Computed values

| Formula | Space group | Method | Result |
|---|---|---|---|
| Rb2PtP2 | Cmcm | r2SCAN+rVV10 | average Bader volume of Rb 28.5 Å3; average Bader volume of Pt 23.8 Å3; average Bader volume of P 29.9 Å3 |
| monoclinic Ca-Pt-Zn compound Ca3Pt4Zn7 | C2/m, no. 12 | r²SCAN | average Bader volume of Ca 13.1 Å3; average Bader volume of Pt 26.5 Å3; average Bader volume of Zn 15.5 Å3 |